{"formula": "C15 TaCo2", "xc": "DFT (r2SCAN)", "net moment [μB/atom]": 1.0}
{"formula": "Y2CoAl8", "sg": "P4/mmm, #123", "xc": "r²SCAN+rVV10", "volume [Å³/atom]": 18}
{"formula": "Cd2TiSiO6", "sg": "Fm-3m, #225", "case": "at the lattice parameters of Ca2TiSiO6", "xc": "hybrid DFT (HSE06)", "theoretical band gap [eV]": 2.1}
{"formula": "TlO4Cl", "sg": "F-43m, #216", "case": "+2.25% (110) biaxial strain", "xc": "HSE06@PBE", "theoretical band gap [eV]": 6.1}
{"formula": "NbSe2", "case": "isolated sheet, biaxially strained in plane by +1.2%", "xc": "DFT (PBE)", "work function [eV]": 5.6}
{"formula": "SrTi2GeO6", "sg": "P4/mmm, #123", "xc": "mBJ", "remark": "doubtful", "hole mass (harmonic mean over directions) [m_e]": 1.367}
{"formula": "AlB2N2P", "sg": "P-6m2, #187", "case": "at 3 gigapascals", "xc": "DFT-LDA", "volume [Å³/atom]": 12}
{"formula": "ZnGe4S5", "sg": "I4/mmm", "case": "at 2 GPa", "xc": "WC", "theoretical band gap [eV]": 0.0}
{"formula": "V4C2AsCl", "sg": "P-6m2", "xc": "DFT (r2SCAN)", "theoretical band gap [eV]": 0.0}
{"formula": "Sn2Pb3Si3", "sg": "R3m, #160", "case": "+2% (0001) biaxial strain", "xc": "PET-MAD-S 1.6 (machine-learned potential)", "energy relative to the unstrained cell [meV/atom]": 7.256, "mean in-plane stress, positive in tension [GPa]": 1.782}
{"formula": "Ti2PbCN2", "sg": "P3m1, #156", "xc": "MACE-MPA-0 (machine-learned potential)", "elastic constant C44 [GPa]": 0.91}
{"formula": "low-temperature Ni3Sn2", "case": "+1% (001) biaxial strain", "xc": "PET-MAD-S 1.6 (machine-learned potential)", "volume [Å³/atom]": 15}
{"formula": "Ba2TiSnO6", "sg": "P4/mmm", "case": "+1.2% uniaxial strain along [001]", "xc": "LDA+U", "energy relative to the unstrained cell [meV/atom]": 1.529, "uniaxial stress, positive in tension [GPa]": 3.115}
{"formula": "PdNi2", "sg": "P-3m1, #164", "case": "+1% axial strain in the [0001] direction", "xc": "DFT (PBEsol)", "volume [Å³/atom]": 12}
{"formula": "TaVS5", "sg": "I4mm, #107", "case": "at 3 gigapascals", "xc": "DFT (PBEsol)", "lattice constant a [Å]": 6.234, "lattice constant c [Å]": 10.53, "density [g/cm³]": 3.183, "mean distance to the nearest neighbour [Å]": 2.174, "shortest distance from V to its first shell of neighbours [Å]": 2.111, "longest distance from V to its first shell of neighbours [Å]": 2.197}
{"formula": "Zn5S2Se2Te", "sg": "I-4m2, #119", "case": "+1% axial strain in the [001] direction", "xc": "DFT (PBEsol)", "theoretical smallest direct gap [eV]": 1.049}